First-principles data

Crystal; Symmetry; Method; Remark; Energy relative to the Cm order with 38% unlike pairs [meV/atom]
monoclinic ordered SnS1.5Se0.5; Cm; PET-OMat-S (machine-learned potential); doubtful: it includes the strain energy of another functional's geometry; 4.576